Computed values

Calculations on ordered Ge0.5Si4.5C2 [Cm] (+1.5% biaxial strain in the (100) plane) with r2SCAN yield a maximum first-shell bond length around carbon of 2.078 Å and a strain perpendicular to the (100) plane of -0.602 %. With LAK, we obtain for PbHgSSe [R3m] a ΔEf of -0.28 eV/atom. With HSE06, we obtain for Cr2SbTe2 [P6_3/mmc] a theoretical E_gap of 0.00 eV. With PW91, we obtain for O3-LiNiO2 (+1.5% biaxial strain in the (0001) plane) a mean magnitude of the group velocity on the Fermi surface of 1.562 10⁵ m/s, a spin polarization P close to the Fermi level of 99.99 % and a highest spin moment of any atom of 0.788 μB. With PBEsol, we obtain for Fe4HgPb [P-6m2] a ΔEf of 0.49 eV/atom. Calculations on B2 RuTi [Pm-3m] with RPBE yield a DOS near EF (about ±0.2 eV) of 0.274 states/eV per atom, a mean magnitude of the group velocity on the Fermi surface of 6.160 10⁵ m/s, a polycrystalline shear modulus in the Voigt-Reuss-Hill approximation of 104.0 GPa, an aggregate Young's modulus Y (VRH) of 266.7 GPa, a stiffness matrix element C11 of 396.5 GPa and a stiffness matrix element C12 of 108.7 GPa. With MACE-MPA-0 (machine-learned potential), we obtain for hcp Cu [P63/mmc] (+2% biaxial strain in the (11-20) plane) (remark: without LO-TO splitting) an ω_max(Γ) of 216 cm⁻¹. Calculations on AuAgPb3 [C2] (-4.5% uniaxial strain along [001]) with LDA yield a DOS near EF (about ±0.2 eV) of 0.411 states/eV per atom.